HSE06 predicts that an interstitial H atom in Zn3MgSe4 (#215) (atomically ordered alloy) (remark: a lower state may be missing) has a most positive stable charge state of 1 e and a lowest charge state that is stable of -1 e.

harmonic transition-state theory on optB88-vdW//rev-vdW-DF2 gives the reaction [CH3][N]1[Si]2[N]([CH3])[C]12[CH3]* → cyclo[C(CH3)(NCH3)N(CH3)Si]* on Ni(111) (remark: the same calculation in rev-vdW-DF2 missed its lab check on barriers; further bonds break past the saddle) a log10 of the forward rate coefficient in s⁻¹ at 200 °C of 2.3, a log10 of the forward rate coefficient in s⁻¹ at 300 °C of 3.7 and a log10 of the forward rate coefficient in s⁻¹ at 400 °C of 4.7.

r2SCAN predicts that an O atom (bonded to 3 In and 1 Ga; 3.47 Å from the defect) at an O vacancy with one H 2.6 Å away (charge -1; as H on metal; the missing O was bonded to 3 In; the metals nearest to the vacant site are In at 1.7 Å, In at 1.8 Å, In at 2.3 Å, In at 3.1 Å and Ga at 3.4 Å) in a-InGaZnO (In:Ga:Zn = 2:1:1) (remark: such values missed their lab check; a learned potential made the glass; it may ionize in a larger cell; metals trap two of the electrons, and in HSE06 such forms are almost never as stable as charge +1) has a ¹⁷O NMR quadrupolar coupling parameter C_Q of -1.33 MHz and an electric field gradient asymmetry parameter of 0.15.

rev-vdW-DF2 predicts that the reaction Ni(iPr-dad)2(g) + 1/3 Si3H8(g) → NiSi(s) + 2 iPr-dad(g) + 4/3 H2(g) (iPr-dad: 1,4-diisopropyl-1,4-diazabutadiene) (remark: this method missed its lab check, putting depositions too far uphill) has a reaction energy from total electronic energies of -0.43 eV, a ΔG_rxn (200 °C, each gas at 1 bar) of -2.06 eV, a ΔG_rxn (300 °C, each gas at 1 bar) of -2.37 eV and a ΔG_rxn (400 °C, each gas at 1 bar) of -2.68 eV.

r2SCAN molecular dynamics gives the recoil ejection of F from the surface of p(2×2)-reconstructed Ge(100) slab (initially adsorbate-free, tilted dimers) with F added at a surface density of 7.8 nm⁻² (T = 0 K, cell area A = 1.28 nm², E_recoil = 5.425 eV, outward and ⊥ surface, outermost F bound to 1 surface Ge, single trajectory) an instantaneous restoring force experienced by F at time 7.7 fs of 3.80 eV/Å, an instantaneous restoring force experienced by F at time 17.56 fs of 2.66 eV/Å, an instantaneous restoring force experienced by F at time 31.03 fs of 1.14 eV/Å, an instantaneous restoring force experienced by F at time 45.42 fs of 0.58 eV/Å and an instantaneous restoring force experienced by F at time 64.99 fs of 0.28 eV/Å.

r2SCAN+rVV10 gives the etch step (*NH)(*O)Si(OH)2 + H2O(g) + H2O(g) → (*NH)Si(OH)3 + *OH + H2O(g) (H2O breaking the Si-O back bond, with a second H2O as the proton's relay; once the site has reacted with 1 H2O) on a-Si2N2O slab carrying 1.7 NH2, 3.4 OH and 3.4 NH per nm² of surface (Si site, reactant r(Si-O) = 1.62, 1.63, 1.66 Å and r(Si-N) = 1.71 Å, rupture of the 1.66 Å bond, A_cell = 1.18 nm²) (remark: this method missed its lab check on barriers; a higher saddle may lie on the way; its edge-sharing tetrahedra may be unusually reactive; one patch of a glass that a learned potential made; one site of one small amorphous model; the saddle covers only a later part of the step; the saddle covers only part of the step; the surface is metastable, as it has a lower form) a backward activation energy E_a,b (adsorbed products as reference) of 1.08 eV.

PBEsol on HSE06 geometries gives a La substitutional on Hf neighboring a Si substitutional on Hf in monoclinic HfO2 (q = 0, S = 1/2, approximately C1 symmetry) (remark: a lower, rearranged state exists) a sum of Hf atomic spin populations of -0.01 electrons, a sum of La atomic spin populations of 0.01 electrons, a sum of O atomic spin populations of 1.00 electrons and a sum of Si atomic spin populations of 0.00 electrons.

optB88-vdW//rev-vdW-DF2 gives the reaction CH3CH2OH* → CH2CH2OH* + H* on Ru(0001) precovered with 3.1 Me-amd per nm² (1.59 nm² cell, Me-amd: N,N'-dimethylacetamidinate) (remark: not checked against measurements) a Δ_rE for separately adsorbed species of 0.65 eV.

harmonic transition-state theory on optB88-vdW//rev-vdW-DF2 gives the reaction ZrCp2Cl2* + AlI3* → ZrCp2Cl* + AlClI3* on Al-terminated D023-ZrAl3(110) (remark: the same calculation in rev-vdW-DF2 missed its lab check on barriers; a lower minimum lies just before the saddle; only an estimate, as no saddle converged; further bonds break past the saddle) a log10 of the forward rate constant in s⁻¹ at 200 °C, per site at unit coverages of 7.8, a log10 of the forward rate constant in s⁻¹ at 300 °C, per site at unit coverages of 8.7 and a log10 of the forward rate constant in s⁻¹ at 400 °C, per site at unit coverages of 9.2.

RPBE//rev-vdW-DF2 predicts that CH2C(CH2)NH(ads) → CH2C(CH2)N(ads) + H(ads) on Al/Cu-terminated η2-CuAl(001) in the b < c < a axis setting has an energy barrier for the surface reaction from the adsorbed initial state of 1.77 eV.

LAK + Landauer transport predicts that Cu substituting for Ni at the Σ7 (321)[-111] symmetric tilt grain boundary in CsCl-type NiAl (3.26 solute atoms per nm²) (remark: the same calculation in r2SCAN missed its lab check on pure metals' clean boundaries; may not be converged) has a Δγ_GB (specific resistance change from the clean GB) of -0.001 fΩ m², a RA of 0.789 fΩ m², an average reflection probability R of 45.2 % and an area-normalized Landauer conductance of 0.5720 ×10¹⁵ S/m².

rev-vdW-DF2 on r2SCAN+rVV10 geometries predicts that one CH4 molecule in a-As2Se3 (deepest energy well in a single cell, centered 2.57 Å from the closest atom of the undisturbed matrix, with a closest contact of 2.80 Å between H and Se) (remark: not checked against measurements; a learned potential made the glass) has a solution energy (relative to the free gas, negative if bound) of -0.02 eV.

r2SCAN + one-dimensional multiphonon theory with HSE06 coupling predicts that a Cr substitutional on Zn in ZnSe (net spin moment: 3 μB for charge +1, 4 μB for charge 0) (remark: from an extrapolated curve; such values missed their lab check badly, and real capture can be far faster) has a hole-capture cross section of the 0 charge state at 300 K, direct multiphonon process of 3.3e-15 cm².

RPBE on r2SCAN geometries predicts that an interstitial Rh atom in HfB2 (#191) (remark: not checked against measurements; may not be converged with the cell's size; it pushes an atom of B off its site) has a solution energy of Rh relative to bulk Rh of 7.78 eV.

r2SCAN+rVV10 predicts that rutile-type TiO2 with 4 substitutional V and 1 vacancy, both on the Ti sublattice, per 12 formula units (lowest in energy of the arrangements tried, relaxed to σ_ij = 0, P1 space group, indexed on the ideal rutile cell with a ≤ b) (remark: not checked against measurements; another form of the cell is lower in this method; the cell is polar, so this may be a frozen ferroelectric's response; undoped rutile TiO2 comes out much too soft; includes local shifts around the defects) has an ionic polarization P_ion (nominal charges) of 22.5 μC/cm².

r2SCAN+rVV10 gives the etch step PF3(g) → F (on 2 Ga) + PF2 (on 1 Ga and 1 O), with the surface's Ga-O parted (PF3 breaking its P-F bond) on adsorbate-free β-Ga2O3(010) (1.37 nm² surface cell) (remark: the surface is metastable, as it has a lower form) a ZPE correction to ΔE_rxn (product relative to separated reactants) of 0.07 eV.

transition-state theory on r2SCAN+rVV10 predicts that the reaction Si-C + CH3OH → Si-OCH3 + H-C of one molecule with one Si-C bond in amorphous SiOCN network in which 11% of the atoms are hydrogen (simulation cell Si40O40N18C10H14) (one representative 1.86 Å bond forming angles of 109°, 110° and 112° at C, with 2 O, 1 N and 1 C substituents on the attacked Si and 2 H and 2 Si on the leaving C) (remark: not checked against measurements; the glass is a bond-switching model; no tunnelling or back reaction) has a base-10 logarithm of the ZPE-inclusive rate prefactor in s⁻¹ at 25 °C of 13.8, a log10 of the first-order rate constant in s⁻¹ at 400 °C for a molecule adjacent to the bond of -10.2, a decadic logarithm of the rate in s⁻¹, normalised per bond, with the dissolved molecules in equilibrium with 1 bar of gas at 400 °C of -12.2, a base-10 logarithm of the ZPE-inclusive rate prefactor in s⁻¹ at 400 °C of 12.6, a log10 of the first-order rate constant in s⁻¹ at 900 °C for a molecule adjacent to the bond of -0.8 and a decadic logarithm of the rate in s⁻¹, normalised per bond, with the dissolved molecules in equilibrium with 1 bar of gas at 900 °C of -4.9.

r2SCAN+rVV10//rev-vdW-DF2 gives the reaction MoNBr2* → MoBr2* + N* on Mo/N-terminated β-Mo2N(001) (remark: the same calculation in rev-vdW-DF2 missed its lab check; a lower path, on which other bonds change too, may exist; a much lower path may exist) an energy barrier for the surface reaction from the adsorbed initial state of 1.31 eV.

r2SCAN with semicore states gives an O atom (bonded to 2 In and 1 Ga at 1.82 to 2.10 Å) in In-Ga-O in the amorphous phase (In:Ga at. ratio 1:2) (quenched, defect-free, sample ID 8) (remark: such values missed their lab check; a learned potential made the glass) a ¹⁷O NMR quadrupolar coupling parameter C_Q of 5.70 MHz.

r2SCAN ΔSCF predicts that Ti on Zr's site next to interstitial O in monoclinic ZrO2 (P21/c) (charge +2, atom: Zr with 8 O at 2.08 to 2.69 Å, 2.7 Å from the defect) (remark: such values missed their lab check, which had only other elements) has a Zr 3d core-level shift relative to the perfect crystal of 0.36 eV, an initial-state contribution to the Zr 3d core-level shift relative to the perfect crystal of 0.38 eV and a screening contribution to the Zr 3d binding-energy shift with respect to the pristine crystal of -0.02 eV.

PBEsol + Landauer transport gives Mo at the Σ3 (112)[1-10] symmetric tilt grain boundary in fcc Cu (substituting for Cu, 1.6 solute atoms per nm²) (remark: the same calculation in r2SCAN missed its lab check on pure metals' clean boundaries; what a magnetic solute adds depends strongly on the functional; the functionals differ on the solute's moment; may not be converged; its magnetic state is unsure) a spin-up resistance-area product of 1.31 fΩ m² and a specific resistance for spin-down electrons of 1.31 fΩ m².

B2GP-PLYP-D3(BJ)//ωB97X-D3(BJ) predicts that the gas-phase dissociative electron attachment e⁻ + AlMe2(NC4H8) → AlMe2⁻ + NC4H8 (ligand: pyrrolidino) (remark: not checked against measurements) has a 0 K thermochemical limit for the reaction of 3.25 eV.

HSE06 on r2SCAN geometries predicts that a Zn atom (bonded to 4 O; 3.43 Å from the defect) at an O vacancy (charge +2; the missing O was bonded to 1 In and 2 Ga; nearest metals Ga at 2.4 Å, In at 2.5 Å, Ga at 3.4 Å, In at 3.4 Å and Ga at 3.4 Å) in a-InGaZnO (In:Ga:Zn = 2:3:1) (remark: such values missed their lab check; a learned potential made the glass; includes a lasting rearrangement of the glass) has a ⁶⁷Zn quadrupolar coupling constant C_Q of 15.8 MHz.

r2SCAN on HSE06 geometries predicts that a N substitutional on O neighboring Si on the Hf site in HfSiO4 (#141) (charge 0, spin 1/2, about Cs symmetry, nucleus: Si with 5 O at 1.80 to 2.00 Å, 1 N at 1.93 Å and 1 Si at 2.61 Å, part of the defect, 1.93 Å from the atom with the most spin) (remark: the isotropic part lacks core polarization) has a ²⁹Si isotropic hyperfine coupling constant of 46.1 MHz and an axial spin-dipolar term b of the ²⁹Si A-tensor (A∥ = a_iso + 2b) of 1.25 MHz.

optB88-vdW on rev-vdW-DF2 geometries gives an ordered monolayer of the amine C12H27N (R-NH2 → RNH2*, R = dodecyl) on bare Nb(110) surface (remark: not checked against measurements; a small difference, which magnifies errors) a differential reaction energy per molecule from 3.72 to 4.34 molecules/nm² (negative = favorable) of -1.8 eV and a differential reaction energy per molecule from 4.34 to 5.21 molecules/nm² (negative = favorable) of -2.2 eV.

a mean-field microkinetic model on rev-vdW-DF2 (worse than guessing on published processes) gives thermal ALD of Ti5Si3 on Si/Ti-terminated Ti5Si3(0001) from Ti(CH3)2Cp2, then SiCl4, then H2 (doses: 10 Pa for 2 s then 100 Pa for 10 s then 100 Pa for 10 s, with 5 s purges) (remark: this model missed its lab check; the model has no sink for the precursor's carbon, so any that stays limits growth; some by-products' volatility is assumed; etching, with solid SiC favoured; that may be false, as this functional puts deposition too far uphill) a net Si atom uptake per ALD cycle at 300 °C of -0.56 atoms/nm² and a net Ti atom uptake per ALD cycle at 300 °C of -0.94 atoms/nm².

rev-vdW-DF2 gives ZrSSe/SnS2 heterobilayer (top/bottom) in AbC/AcB stacking, upper layer S-Zr-Se bottom to top (anion positions in capital letters, lowest plane first, strained to remove the lattice mismatch) (remark: not checked against measurements; sensitive to the choice of valence shells) a van der Waals gap (distance between facing atomic planes) of 3.011 Å.

HSE06 gives an Y substitutional on C in Si2CN4 (#41) (remark: not checked against measurements) an E_ZPL (electron capture, initial charge 0) of 3.25 eV, a reorganization energy for electron capture by the q = 0 defect of 1.50 eV, a peak emission energy E_em for electron capture at charge 0 (if radiative) of 1.75 eV and a photoluminescence linewidth at 300 K for recombination of a conduction-band electron with the defect in charge state 0 of 0.78 eV.

PBEsol predicts that the band of the N-H stretch of hydrogen-bonded NH2 bonded to Si (one mode per cell) at the reacting site after the step N-HfCl2(NH2)* + NH3 → N-HfCl(NH2)2* + HCl (earlier: HfCl4 binds at N-H and loses Cl as HCl, then NH3 replaces the grafted group's Cl with NH2, releasing HCl) on β-Si3N4(0001) with surface densities of 6.0 nm⁻² for NH2 and 6.0 nm⁻² for NH (cell area 1.5 nm²) (remark: such values missed their lab check in r2SCAN+rVV10; the product may have lower forms) has a ν̃_harm of 3034 cm^-1.

BEEF-vdW on rescaled rev-vdW-DF2 geometries gives TiN(100) with H in subsurface interstitial sites (least tightly bound of 7 adsorbed H per cell (9.8 per nm²), incorporated at its most favorable site 2.15 to 4.3 Å into the slab, with the others kept on the surface) (remark: the same calculation in rev-vdW-DF2 missed its lab check on pure metals; reference state: metastable, as a structure with two adatoms bonded lies lower) an energy with respect to surface-adsorbed H of 1.95 eV.

G0W0@r2SCAN + r2SCAN relaxation energies predicts that an In substitutional on Ti in anatase TiO2 (#141) (remark: a charge may not be stable; the host's gap is unsure; the carriers probably lie mostly on the host's atoms; not converged with the cell's size; not checked against measurements) has a trap level E_t − E_v (3+/2+) of 0.85 eV.

rev-vdW-DF2 gives Al_Sn point defect in unsupported puckered 2D SnSe (remark: a further charge may be stable) a stable defect charge q (E_F = midgap) of 1 e.